Simulation summary

| compound | space group | system | functional | effective mass of electrons [mₑ] |
|---|---|---|---|---|
| Y2ScAlO6 | No. 187 | at p = 6 GPa | MS2 | 0.88 |
| Zr3Si2O10 | No. 12 | - | PBEsol | 1.36 |